First-principles data

Formula; Symmetry; Method; Result
PNH3F5; P21/c; r2SCAN+rVV10; "average atomic basin volume of phosphorus from Bader analysis 2.3 Å³; average atomic basin volume of nitrogen from Bader analysis 11.8 Å³; average atomic basin volume of hydrogen from Bader analysis 2.6 Å³; average atomic basin volume of fluorine from Bader analysis 13.2 Å³"
TiTaMnCo; F-43m; r2SCAN meta-GGA; "average atomic basin volume of titanium from Bader analysis 9.5 Å³; average atomic basin volume of tantalum from Bader analysis 15.2 Å³; average atomic basin volume of manganese from Bader analysis 15.1 Å³; average atomic basin volume of cobalt from Bader analysis 14.8 Å³"
ScZrZn6; Amm2; r2SCAN meta-GGA; "average atomic basin volume of scandium from Bader analysis 11.4 Å³; average atomic basin volume of zirconium from Bader analysis 15.2 Å³; average atomic basin volume of zinc from Bader analysis 16.9 Å³"
ThTe2I2; C2/m; r2SCAN+rVV10; "average atomic basin volume of thorium from Bader analysis 22.7 Å³; average atomic basin volume of tellurium from Bader analysis 42.3 Å³; average atomic basin volume of iodine from Bader analysis 45.4 Å³"
Na2GeIr2S6; C2/m; r2SCAN meta-GGA; "average atomic basin volume of sodium from Bader analysis 9.6 Å³; average atomic basin volume of germanium from Bader analysis 11.7 Å³; average atomic basin volume of iridium from Bader analysis 15.7 Å³; average atomic basin volume of sulfur from Bader analysis 25.3 Å³"
LaYPdZn; Amm2; r2SCAN meta-GGA; "average atomic basin volume of lanthanum from Bader analysis 24.8 Å³; average atomic basin volume of yttrium from Bader analysis 18.6 Å³; average atomic basin volume of palladium from Bader analysis 30.3 Å³; average atomic basin volume of zinc from Bader analysis 25.5 Å³"
Mg2ZrZn; Pmmm; r2SCAN meta-GGA; "average atomic basin volume of magnesium from Bader analysis 7.7 Å³; average atomic basin volume of zirconium from Bader analysis 27.1 Å³; average atomic basin volume of zinc from Bader analysis 31.0 Å³"
Mg2Pt5Au; Pbam; r2SCAN meta-GGA; "average atomic basin volume of magnesium from Bader analysis 5.0 Å³; average atomic basin volume of platinum from Bader analysis 19.0 Å³; average atomic basin volume of gold from Bader analysis 19.0 Å³"
Sr2CoCuN; P4/mmm; r2SCAN meta-GGA; "average atomic basin volume of strontium from Bader analysis 19.1 Å³; average atomic basin volume of cobalt from Bader analysis 19.7 Å³; average atomic basin volume of copper from Bader analysis 29.8 Å³; average atomic basin volume of nitrogen from Bader analysis 14.2 Å³"
Ag3Bi8S13; C2/m; r2SCAN+rVV10; "average atomic basin volume of silver from Bader analysis 19.5 Å³; average atomic basin volume of bismuth from Bader analysis 22.6 Å³; average atomic basin volume of sulfur from Bader analysis 26.0 Å³"
SrPtSb2; Cmcm; r2SCAN+rVV10; "average atomic basin volume of strontium from Bader analysis 20.3 Å³; average atomic basin volume of platinum from Bader analysis 26.2 Å³; average atomic basin volume of antimony from Bader analysis 29.8 Å³"
La3Mg7Sn4; C2/m; r2SCAN meta-GGA; "average atomic basin volume of lanthanum from Bader analysis 27.1 Å³; average atomic basin volume of magnesium from Bader analysis 12.4 Å³; average atomic basin volume of tin from Bader analysis 49.9 Å³"
La2PdGa3; Fmmm; r2SCAN meta-GGA; "average atomic basin volume of lanthanum from Bader analysis 23.2 Å³; average atomic basin volume of palladium from Bader analysis 25.3 Å³; average atomic basin volume of gallium from Bader analysis 23.1 Å³"
Y3Co4B4C3; I4/mmm; r2SCAN meta-GGA; "average atomic basin volume of yttrium from Bader analysis 13.0 Å³; average atomic basin volume of cobalt from Bader analysis 12.0 Å³; average atomic basin volume of boron from Bader analysis 7.0 Å³; average atomic basin volume of carbon from Bader analysis 15.3 Å³"
Li5NBr2; Immm; r2SCAN meta-GGA; "average atomic basin volume of lithium from Bader analysis 3.8 Å³; average atomic basin volume of nitrogen from Bader analysis 34.1 Å³; average atomic basin volume of bromine from Bader analysis 42.1 Å³"
TaNb2Sb; P42/mmc; r2SCAN meta-GGA; "average atomic basin volume of tantalum from Bader analysis 17.6 Å³; average atomic basin volume of niobium from Bader analysis 16.5 Å³; average atomic basin volume of antimony from Bader analysis 22.9 Å³"
NaMo(SO4)2; P-3; r2SCAN+U; "average atomic basin volume of sodium from Bader analysis 10.3 Å³; average atomic basin volume of molybdenum from Bader analysis 12.6 Å³; average atomic basin volume of sulfur from Bader analysis 3.5 Å³; average atomic basin volume of oxygen from Bader analysis 15.4 Å³"
Lu(IO3)3; P21/c; r2SCAN meta-GGA; "average atomic basin volume of lutetium from Bader analysis 11.8 Å³; average atomic basin volume of iodine from Bader analysis 16.5 Å³; average atomic basin volume of oxygen from Bader analysis 15.1 Å³"
Ca3CeTi4O12; Pm; r2SCAN+U; "average atomic basin volume of calcium from Bader analysis 11.5 Å³; average atomic basin volume of cerium from Bader analysis 16.3 Å³; average atomic basin volume of titanium from Bader analysis 6.9 Å³; average atomic basin volume of oxygen from Bader analysis 12.6 Å³"
Ag3MnCl2F6; C2/m; r2SCAN+U; "average atomic basin volume of silver from Bader analysis 17.9 Å³; average atomic basin volume of manganese from Bader analysis 6.3 Å³; average atomic basin volume of chlorine from Bader analysis 24.5 Å³; average atomic basin volume of fluorine from Bader analysis 13.4 Å³"
Ag2TiSnS4; Pmn21; r2SCAN meta-GGA; "average atomic basin volume of silver from Bader analysis 21.8 Å³; average atomic basin volume of titanium from Bader analysis 10.5 Å³; average atomic basin volume of tin from Bader analysis 25.2 Å³; average atomic basin volume of sulfur from Bader analysis 28.0 Å³"
KScS4; P4/nbm; r2SCAN meta-GGA; "average atomic basin volume of potassium from Bader analysis 21.0 Å³; average atomic basin volume of scandium from Bader analysis 10.3 Å³; average atomic basin volume of sulfur from Bader analysis 24.3 Å³"
PdZn2; Cmcm; r2SCAN meta-GGA; "average atomic basin volume of palladium from Bader analysis 17.4 Å³; average atomic basin volume of zinc from Bader analysis 12.2 Å³"
Ti2NbRh5; Pbam; r2SCAN meta-GGA; "average atomic basin volume of titanium from Bader analysis 9.3 Å³; average atomic basin volume of niobium from Bader analysis 12.2 Å³; average atomic basin volume of rhodium from Bader analysis 17.5 Å³"
Fr2RbScCl6; Fm-3m; r2SCAN+rVV10; "average atomic basin volume of francium from Bader analysis 46.3 Å³; average atomic basin volume of rubidium from Bader analysis 25.1 Å³; average atomic basin volume of scandium from Bader analysis 9.4 Å³; average atomic basin volume of chlorine from Bader analysis 34.9 Å³"
ScMg6Ag; P4/mmm; r2SCAN meta-GGA; "average atomic basin volume of scandium from Bader analysis 18.8 Å³; average atomic basin volume of magnesium from Bader analysis 17.0 Å³; average atomic basin volume of silver from Bader analysis 49.0 Å³"
Ba3SrPt2O9; P-3m1; r2SCAN meta-GGA; "average atomic basin volume of barium from Bader analysis 23.0 Å³; average atomic basin volume of strontium from Bader analysis 14.4 Å³; average atomic basin volume of platinum from Bader analysis 11.5 Å³; average atomic basin volume of oxygen from Bader analysis 12.9 Å³"
Gd(SO4)Cl; P21/c; r2SCAN meta-GGA; "average atomic basin volume of gadolinium from Bader analysis 14.5 Å³; average atomic basin volume of sulfur from Bader analysis 3.4 Å³; average atomic basin volume of chlorine from Bader analysis 27.9 Å³; average atomic basin volume of oxygen from Bader analysis 14.2 Å³"
V4SiC2; Cmcm; r2SCAN meta-GGA; "average atomic basin volume of vanadium from Bader analysis 9.2 Å³; average atomic basin volume of silicon from Bader analysis 17.4 Å³; average atomic basin volume of carbon from Bader analysis 10.8 Å³"
GeV(BO3)2; R-3; r2SCAN+U; "average atomic basin volume of germanium from Bader analysis 6.0 Å³; average atomic basin volume of vanadium from Bader analysis 10.1 Å³; average atomic basin volume of boron from Bader analysis 1.4 Å³; average atomic basin volume of oxygen from Bader analysis 11.8 Å³"
La4PdS7; C2/m; r2SCAN meta-GGA; "average atomic basin volume of lanthanum from Bader analysis 21.1 Å³; average atomic basin volume of palladium from Bader analysis 21.0 Å³; average atomic basin volume of sulfur from Bader analysis 27.6 Å³"
ZrNi6Ge6; P6/mmm; r2SCAN meta-GGA; "average atomic basin volume of zirconium from Bader analysis 13.7 Å³; average atomic basin volume of nickel from Bader analysis 11.4 Å³; average atomic basin volume of germanium from Bader analysis 15.1 Å³"